compound, symmetry, system, theory, remark, result, measured
TiMoRh3Co3, P-4m2, -, GGA-PBEsol, -, density of states within about 0.2 eV of the Fermi level 0.787 states/eV per atom; shear modulus (Hill average) 148.9 GPa; Young's modulus (Hill average) 377.1 GPa; elastic constant C11 411.9 GPa; elastic constant C12 204.4 GPa; elastic constant C13 194.5 GPa, -
VNb, P4/nmm, -, r²SCAN, -, "density of states within about 0.2 eV of the Fermi level 1.496 states/eV per atom; mean Fermi velocity 3.992 10⁵ m/s; Drude plasma energy (mean over directions) 7.139 eV; Drude plasma energy (in the basal plane) 7.240 eV; Drude plasma energy (along c) 6.933 eV; resistivity times mean free path, ρλ (mean over directions) 4.561 10⁻¹⁶ Ω m²", -
Ni2B (dinickel boride), I4/mcm, (001) in-plane biaxial strain of -2%, HSE03, -, "density of states within about 0.2 eV of the Fermi level 0.380 states/eV per atom; energy relative to the unstrained cell 10.91 meV/atom; mean in-plane stress, positive in tension -10.88 GPa", -
TiSnTaSe6, P3m1, (10-10) in-plane biaxial strain of -1%, HSE06+D3(BJ), -, "density of states within about 0.2 eV of the Fermi level 0.241 states/eV per atom; energy relative to the unstrained cell 1.494 meV/atom; mean in-plane stress, positive in tension -1.117 GPa", -
Ru2Ni3Ag, P4/mmm, using the Fe2Ni3Ag cell parameters, r²SCAN, doubtful: it relaxed to a cell whose proportions differ from the given one's by over 8%, density of states within about 0.2 eV of the Fermi level 1.183 states/eV per atom, -
NbMoS3Se, P3m1, -1.5% uniaxial strain along [11-20], r2SCAN+D3(BJ), -, "density of states within about 0.2 eV of the Fermi level 0.470 states/eV per atom; energy relative to the unstrained cell 2.415 meV/atom; uniaxial stress, positive in tension -2.790 GPa", -
PdInSb, P4/nmm, -, HSE, -, density of states within about 0.2 eV of the Fermi level 0.328 states/eV per atom, -
3R-niobium disulfide, -, (0001) in-plane biaxial strain of +0.5%, LDA (VWN), -, density of states within about 0.2 eV of the Fermi level 0.962 states/eV per atom; mean Fermi velocity 2.247 10⁵ m/s, -
rock-salt titanium nitride, -, (001) in-plane biaxial strain of +1.5%, optPBE-vdW, -, "density of states within about 0.2 eV of the Fermi level 0.455 states/eV per atom; mean Fermi velocity 6.569 10⁵ m/s; Drude plasma energy (mean over directions) 7.337 eV; Drude plasma energy (in the basal plane) 7.264 eV; Drude plasma energy (along c) 7.481 eV; resistivity times mean free path, ρλ (mean over directions) 6.231 10⁻¹⁶ Ω m²", unstrained TiN (Fm-3m): plasma energy = 7 eV
Hf4CoAl, I422, -, mBEEF, -, density of states within about 0.2 eV of the Fermi level 0.946 states/eV per atom, -
Ga3Al2AsSb4, R3m, -2.4% uniaxial strain along [0001], GGA-PBEsol, -, "density of states within about 0.2 eV of the Fermi level 0.053 states/eV per atom; energy relative to the unstrained cell 4.820 meV/atom; uniaxial stress, positive in tension -2.297 GPa", -
TaTiNbAu, P4mm, on the lattice of HfTiNbAu, r²SCAN, -, density of states within about 0.2 eV of the Fermi level 0.910 states/eV per atom; mean Fermi velocity 3.547 10⁵ m/s, -
HgAl2, Fm-3m, -, HSE12+SOC, -, density of states within about 0.2 eV of the Fermi level 0.193 states/eV per atom; mean Fermi velocity 11.04 10⁵ m/s, -
BaRhAu2, R-3m, -, r2SCAN+SOC, -, density of states within about 0.2 eV of the Fermi level 0.616 states/eV per atom; mean Fermi velocity 4.642 10⁵ m/s, -
Cu5Ge, Cmmm, -, vdW-DF2, -, density of states within about 0.2 eV of the Fermi level 0.336 states/eV per atom, -
Mg2NbPd3, P4/mmm, "+2% biaxial strain in the (100) plane, other dimensions held", GGA-PBEsol, -, "density of states within about 0.2 eV of the Fermi level 0.450 states/eV per atom; mean in-plane stress, positive in tension 5.451 GPa", -
AlB2-type ZrB2, P6/mmm, +4.5% shear strain between [11-20] and [1-100], TPSS, -, density of states within about 0.2 eV of the Fermi level 0.100 states/eV per atom; energy relative to the unstrained cell 17.11 meV/atom; shear stress 11.85 GPa, -
LaPt5, P6/mmm, -, GGA-PBEsol, doubtful, density of states within about 0.2 eV of the Fermi level 0.635 states/eV per atom, -
NiInSn, Ima2, -, r2SCAN+rVV10, doubtful, density of states within about 0.2 eV of the Fermi level 0.471 states/eV per atom, -
WCu, P4/mmm, using the WIr cell parameters, r²SCAN, -, "density of states within about 0.2 eV of the Fermi level 0.677 states/eV per atom; mean Fermi velocity 5.011 10⁵ m/s; Drude plasma energy (mean over directions) 6.260 eV; Drude plasma energy (in the basal plane) 6.872 eV; Drude plasma energy (along c) 4.809 eV; resistivity times mean free path, ρλ (mean over directions) 8.389 10⁻¹⁶ Ω m²", -
Ti2AgPdGa2, P-6m2, -, TM, -, density of states within about 0.2 eV of the Fermi level 0.767 states/eV per atom, -
Ru3AuAl4, Pmmm, -, GGA-PBEsol, -, density of states within about 0.2 eV of the Fermi level 0.220 states/eV per atom; shear modulus (Hill average) 114.8 GPa; Young's modulus (Hill average) 289.6 GPa; Poisson's ratio (Hill average) 0.261; longitudinal speed of sound in a polycrystal 6.198 km/s; transverse speed of sound in a polycrystal 3.523 km/s, -
A15 niobium-tin, -, under uniaxial strain of +2% in the [111] direction, GGA-PBEsol, -, "density of states within about 0.2 eV of the Fermi level 1.377 states/eV per atom; energy relative to the unstrained cell 1.381 meV/atom; uniaxial stress, positive in tension 1.343 GPa", -
YZrIr2Al, I-4m2, "+2.4% uniaxial strain along [001], other dimensions held", HSE, -, "density of states within about 0.2 eV of the Fermi level 0.556 states/eV per atom; energy relative to the unstrained cell 8.251 meV/atom; uniaxial stress, positive in tension 5.386 GPa", -
Sn4Te3Se, C2, -, r²SCAN, -, density of states within about 0.2 eV of the Fermi level 0.234 states/eV per atom, -
TiNbSiC, P-6m2, on the lattice of TiNbGaC, HSE, -, density of states within about 0.2 eV of the Fermi level 0.373 states/eV per atom, -
TiIn4N5, I-4m2, -, LDA, -, density of states within about 0.2 eV of the Fermi level 0.275 states/eV per atom, -
SrAlGa4, P6/mmm, -, r2SCAN+SOC, doubtful, density of states within about 0.2 eV of the Fermi level 0.322 states/eV per atom, -
Ag2SiSn, P4/mmm, -, HISS, -, density of states within about 0.2 eV of the Fermi level 0.296 states/eV per atom, -
Si4C3Ge, P-43m, pressure: 4 GPa, MS2, -, density of states within about 0.2 eV of the Fermi level 0.137 states/eV per atom, -
Lu2Rh2Sb, Immm, using the La2Rh2Sb cell parameters, r²SCAN, -, "density of states within about 0.2 eV of the Fermi level 0.449 states/eV per atom; Drude plasma energy (mean over directions) 3.516 eV; resistivity times mean free path, ρλ (mean over directions) 22.11 10⁻¹⁶ Ω m²", -
PbGe7, P-4m2, -, LDA, -, density of states within about 0.2 eV of the Fermi level 0.036 states/eV per atom; shear modulus (Hill average) 42.43 GPa; Young's modulus (Hill average) 104.2 GPa; elastic constant C11 124.8 GPa; elastic constant C12 25.77 GPa; elastic constant C13 41.36 GPa, -